DFT results

Task: estimate the optB88-vdW//r2SCAN+rVV10 result for the reaction Ru(dmbd)(CO)3 → C9H9O3Ru* + H* (by C-H scission; Ru(dmbd)(CO)3 = tricarbonyl(2,3-dimethylbutadiene)ruthenium) on amorphous WO$_{3}$ with 4.1 × 10¹⁴ OH/cm² (model of W native oxide) (slab cell with a surface area of 1.46 nm²) (remark: r2SCAN+rVV10 missed its lab check on barriers; one patch of a glass that a learned potential made).
Answer: energy barrier with respect to the adsorbed state 2.13 eV and apparent barrier (transition state vs. separated reactants) 1.13 eV

Task: estimate the ωB97X-D3(BJ) result for gaseous pyrazole.
Answer: zero point energy (ZPE) 1.964 eV

Task: estimate the DFT (PBEsol) result for wurtzite AlN with Mg on 8.33% of the cation sites and Si on 8.33% of the cation sites ((0001) film at +1% biaxial strain, one quasi-random Al40Mg4Si4N48 cell) (remark: not checked against measurements).
Answer: a 3.150 Å and c lattice parameter 4.961 Å

Task: estimate the r2SCAN meta-GGA result for a Ga atom (bonded to 4 O; 3.66 Å from the defect) at interstitial H (charge -1; as a hydroxyl; nearest metals Zn at 2.5 Å, Zn at 2.5 Å, Zn at 2.5 Å, Ga at 3.2 Å and Ga at 3.2 Å) in amorphous multicomponent oxide with In, Ga and Zn cations in a mole ratio of 1:2:1 (remark: not checked against measurements; a learned potential made the glass; metals trap two of the electrons, and in HSE06 such forms are almost never as stable as charge +1; includes a lasting rearrangement of the glass; without the cell's charged background, about 0.2 eV higher per unit of positive charge; with the core hole its sign may differ).
Answer: initial-state Ga 1s binding energy relative to the average for gallium in the defect-free film -0.13 eV and Ga 1s BE shift (initial state only, same atom, defective minus pristine) -0.07 eV

Q: What does ωB97M-V//ωB97X-D3(BJ) give for the gas-phase dissociative electron attachment e⁻ + NClBr2 → NBr2 + Cl⁻ (remark: not checked against measurements)?
A: The reaction threshold energy from thermochemistry at 0 K is -1.95 eV.

Task: estimate the HSE06 on r2SCAN geometries result for an O atom (bonded to 1 In, 1 Ga and 2 Zn; 3.23 Å from the defect) at an O vacancy holding one H (charge -1; as H on metal; the missing O was bonded to 1 In, 1 Ga and 1 Zn; nearest metals In at 1.5 Å, Ga at 1.6 Å, Ga at 2.6 Å, Ga at 3.5 Å and Ga at 3.6 Å) in amorphous InGaZnO4 (remark: such values missed their lab check; a learned potential made the glass; the structure isn't a minimum in HSE06; metals trap two of the electrons, and in HSE06 such forms are almost never as stable as charge +1).
Answer: ¹⁷O C_Q -2.41 MHz

Q: What does PBEsol on r2SCAN geometries give for an extra Ga atom in amorphous Si4O5N2 (charge 0, mean over cells) (remark: not checked against measurements; a learned potential made the glass; charge or spin leaves the guest in some cells; a lower path may be missing)?
A: The barrier for 10 Å migration out of its deepest site is 2.71 eV.

Task: estimate the r2SCAN meta-GGA result for a Zn atom (bonded to 4 O; 3.30 Å from the defect) at an O vacancy holding one H (charge +1; as H on metal; the missing O was bonded to 2 Ga and 1 Zn; nearest metals Ga at 1.7 Å, Zn at 2.9 Å, Ga at 3.0 Å, Zn at 3.4 Å and Zn at 3.4 Å) in amorphous Ga-Zn oxide (Ga:Zn = 1:2) (remark: not checked against measurements; a learned potential made the glass; without the cell's charged background, about 0.2 eV higher per unit of positive charge; with the core hole its sign may differ).
Answer: initial-state Zn 1s binding energy relative to the average for zinc in the defect-free film 0.52 eV and Zn 1s BE shift (initial state only, same atom, defective minus pristine) -0.17 eV

Q: What does DFT (PBEsol) give for Si on the Rh site at the coincidence interface between RhAl(110) and O-terminated α-quartz SiO$_{2}$(0001) (1 solute per 1.25 nm², 10:6 surface unit cell match, twist angle 0°, SiO$_{2}$ strain 0.9% and -1.1%) (remark: the same calculation in r2SCAN missed its lab check; an idealized interface, with no sites tried inside the SiO2; the partner has distorted; the conductor would break within itself first; the fracture surfaces are metastable; the bare oxygen-rich face may have a lower form)?
A: The Rice-Wang change in work of separation per solute atom, solute on the RhAl fracture surface (negative if embrittling) is 1.24 eV.

Q: What does optB88-vdW//rev-vdW-DF2 give for the reaction CCCC* → CCC* + C* on Si-terminated NiSi2(111) (remark: the same calculation in rev-vdW-DF2 missed its lab check; the surface itself rearranges; a much lower path may exist)?
A: The activation energy from the adsorbed reactant is 2.18 eV.

Q: What does DFT-LDA give for wurtzite AlN alloyed with Sc at 8.33% of the cation sites ((0001) film, equibiaxial strain -1%, one SQS realization (Al$_{44}$Sc$_{4}$N$_{48}$), single polarization domain) (remark: not checked against measurements)?
A: The piezoelectric tensor component e$_{33}$ is 1.66 C/m2, the piezoelectric tensor component e$_{31}$ is -0.75 C/m2, the piezoelectric tensor component e$_{15}$ is -0.41 C/m2 and the effective thin-film piezoelectric coefficient e$_{31}$,f is -1.36 C/m2.

Task: estimate the r2SCAN+rVV10 result for the short-circuited MoN(0001)/Pca2_1-Hf$_{0.5}$Zr$_{0.5}$O$_{2}$(001)/MoN(0001) heterostructure with each electrode terminated by its N plane (8 cation planes thick, ordered alloy, NiAs-type MoN strained to fit the film, abrupt single-domain model, polarization counted from cubic fluorite, planes counted from the interface that the polarization points away from) (remark: not checked against measurements; the electrode is strained by up to 8.1%; an electrode reconstructed).
Answer: N(E$_{F}$) in cation plane 7 0.00058 per eV per cation and N(E$_{F}$) in cation plane 8 0.0089 per eV per cation

Q: What does DD-r2SCAN give for the O self-interstitial ($\mathrm{O_{i}}$) in α-Al$_{2}$O$_{3}$ in #167 (total magnetic moment 1 μB for q = -1 and 0 μB for q = -2) (remark: one charge is never the lowest (negative U); such values missed their lab check)?
A: The emission bandwidth at 0 K for electron capture by a center of charge -1 is 0.88 eV and the free-to-bound emission linewidth at 0 K (hole capture in charge state -2) is 0.80 eV.

Task: estimate the HSE06 on r2SCAN geometries result for H substituting for N at an a-type threading edge dislocation (TED) in GaN in #186 (Burgers vector 1/3⟨11-20⟩, line along [0001], glide plane (1-100), core structure: 5/7 ring, one defect per 10.4 Å of line) (remark: not checked against measurements).
Answer: lowest-formation-energy charge state in the dislocation core, E$_{F}$ − E$_{V}$ = 51% of E$_{g}$ 0.00 e, thermodynamically stable defect charge state in bulk, E$_{F}$ at 51% of the band gap above the VBM 2 e and bulk defect level (+2/0) above E$_{v}$ 2.28 eV

Q: What does PBE0-D3(BJ)//ωB97X-D3(BJ) give for gaseous TiCl3(NCO) (name: trichloro(isocyanato)titanium) (remark: not checked against measurements)?
A: The VIE is 11.10 eV, the adiabatic ionization energy is 10.87 eV, the vertical electron affinity is 2.27 eV, the electron affinity (adiabatic) is 2.83 eV and the vertical photodetachment energy of the anion is 3.35 eV.

Q: What does DD-RSH-CAM give for an In-for-Nb substitution ($\mathrm{In_{Nb}}$) in ferroelectric LiNbO$_{3}$ (remark: a charge may not be stable)?
A: The emission bandwidth at 300 K for electron capture by a center of charge -1 is 0.83 eV.